First-principles data

ceria (cerium(IV) oxide), point defect Cr<sub>i</sub>; r2SCAN with HSE06 band edges (remark: further charges may be stable); zero-phonon transition energy for electron capture by the q = +4 defect 1.97 eV; lattice reorganization energy λ (e⁻ capture, initial q = +4) 0.64 eV; average phonon energy ⟨ħω⟩ for electron trapping at a defect of charge +4 44 meV; lower limit on the Huang–Rhys factor for electron capture by a center of charge +4 14.7; classical electron capture barrier for charge state +4 0.68 eV; luminescence band maximum for radiative capture of an electron by the defect with charge +4 1.32 eV
Sr<sub>2</sub>TmSbO<sub>6</sub> (10-1) (P2<sub>1</sub>/c), O-terminated, with O and O beneath, from the bulk band edges; DFT (r2SCAN) (remark: 4f levels left out); VBM depth below vacuum 6.48 eV
Cs2Ac2ZrSe6 (C2/m), Cs vacancy; r2SCAN+rVV10 with HSE06 band edges (remark: further charges may be stable); number of unpaired electrons per defect of charge +1 0.00; number of unpaired electrons per defect of charge 0 1; number of unpaired electrons per defect of charge -1 0.00
perovskite lanthanum lutetium oxide, point defect Zr<sub>La</sub>; r2SCAN with HSE06 band edges; emission linewidth at 300 K for hole capture by the 0 charge state 0.67 eV
guanajuatite (bismuth triselenide), point defect As<sub>Se</sub>, site 4c at 0.37 0.25 0.55, in the growth that favours it most; r2SCAN+rVV10 with HSE06 band edges; formation energy at the VBM for charge state +3 -1.18 eV; formation energy at the VBM for charge state +2 -0.10 eV; formation energy at the VBM for charge state +1 -0.06 eV; formation energy at the VBM for charge state 0 0.94 eV; formation energy at the VBM for charge state -1 1.46 eV
lanthanum disulfide (LaS<sub>2</sub>) (Pnma), point defect F<sub>S</sub>, site 4c at 0.1 0.25 0.66, in the growth that favours it most; r2SCAN with HSE06 band edges; defect formation enthalpy with the Fermi energy at midgap 1.22 eV
SrCa<sub>2</sub>P<sub>2</sub> (P-3m1), point defect Ca<sub>i</sub>; r2SCAN+rVV10 with HSE06 band edges (remark: further charges may be stable); transition level ε(2+/+) measured from the VBM 2.07 eV; transition level ε(2+/+) measured down from the CBM 0.25 eV; transition level ε(+/0) measured from the VBM 2.26 eV; transition level ε(+/0) measured down from the CBM 0.06 eV
hexagonal lanthanum(III) oxide, H<sub>i</sub>-O<sub>i</sub> associate; DFT (r2SCAN) (remark: the host may rearrange around H_i–O_i(-3); H_i–O_i(-3) may not be converged); transition level ε(-/3-) measured from the VBM 2.95 eV